Simulation summary

ordered Si$_{0.5}$Ge$_{0.1}$Sn$_{0.4}$ [R3m, #160] | PET-OMat-S (machine-learned potential) | bulk modulus 55 GPa
Al$_{2}$CO(100) slab [Ima2, #46], film 7.9 angstroms in thickness | LDA | ionization potential 5.1 eV
Bi2Sb2STe5 [Pm], sheet, 3 layers | LDA (remark: doubtful) | ionization potential 5.4 eV
ZrSnSe$_{4}$ [P2/m, #10] | optB88-vdW | volume 27 Å³ per atom